First-principles data

| Crystal | Space group | System | Functional | Calculated energy band gap [eV] |
|---|---|---|---|---|
| AgNiSi4 | P4/mmm | -2% biaxial strain in the (001) plane | DFT-PBEsol | 0.00 |